| Formula | Space group | Case | Theory | Remark | Result |
|---|---|---|---|---|---|
| MgS | Pmmn | Au substituting for Mg (site 2 of 2), 1 in 24 | TASK | - | net spin magnetisation per cell 1 μ_B; maximum local spin moment 0.328 μ_B |
| PtPd3(11-20) | #187 | 4.1 Å thick film | r2SCAN | - | near-Fermi-level density of states (DOS, window half-width ≈ 0.2 eV) 2.173 states/eV per atom |
| Nb3Te2 | #139 | 2D slab, 1-layer | rev-vdW-DF2 | - | E_vac − E_F 4.05 eV |
| RbKSe5(010) | #8 | 16.8 Å thick film | LDA | doubtful: the cells may differ in a second way, such as a distortion that only some of them made, so their differences needn't come from the stated change | valence band maximum below the vacuum level 4.39 eV |
| Cu2CoSiO5 | #12 | - | r2SCAN | - | unit-cell parameter a 9.454 Å; b 6.215 Å; unit-cell edge length c 7.912 Å |
| BaIrGa2 | #194 | Zn incorporated on the Ga sublattice (Zn(Ga)), 1/16 substitution | r2SCAN | - | near-Fermi-level density of states (DOS, window half-width ≈ 0.4 eV) 0.641 states/eV per atom |
| Ba3As(11-20) | #166 | 6.9 Å thick film | MS-PBEl | - | calculated electronic band gap 0.00 eV |
| Hf4SiP(101) | #124 | 8.1 Å thick film | HSE06 | - | E_vac − E_F 3.35 eV |
| HfSn3O8 | #3 | - | HSE06+BSE | - | refractive index at λ = 589 nm from the Bethe–Salpeter equation 2.094 |
| Cr2Ru4BeSn | #123 | - | PBEsol | - | near-Fermi-level density of states (DOS, window half-width ≈ 0.4 eV) 0.804 states/eV per atom; spin polarization P close to the Fermi level 61.70 %; maximum local spin moment 1.930 μ_B; magnetocrystalline anisotropy energy E_MCA (positive favors an easy axis) -0.014 meV atom⁻¹; uniaxial magnetocrystalline anisotropy constant K_u (positive for easy axis) -0.177 MJ/m³; orbital magnetic moment of the most magnetic element 0.004 μ_B |
| Mo3Ge4Si2 | C2/m | - | PBEsol | - | near-Fermi-level density of states (DOS, window half-width ≈ 0.4 eV) 0.204 states/eV per atom |
| K3ScH2F4 | #12 | - | HSE06 | - | density 2.206 g cm⁻³; average nearest-neighbour interatomic distance 2.210 Å; unit-cell parameter a 10.85 Å; b 6.272 Å; unit-cell edge length c 6.329 Å; conventional unit-cell parameter β 122.9 degrees |
| MgCdSSe | Pmc21 | (010) surface, 21.5 Å film | vdW-DF-cx | doubtful: it includes the strain energy of another functional's geometry | surface energy per unit area 0.46 J/m2 |
| Mg2Sc2MnS6 | - | (110) slab, about 10 Å thick, orientation given in the ordered crystal's axes, with tellurium in place of the outermost sulfur | BLYP | - | maximum local spin moment 4.349 μ_B |
| YGa6(101) | #125 | 11.6 Å thick film | HISS | - | E_vac − E_F 4.11 eV |
| La2Y3(11-20) | #166 | 7.2 Å thick film | r2SCAN+SOC | - | near-Fermi-level density of states (DOS, window half-width ≈ 0.2 eV) 1.522 states/eV per atom |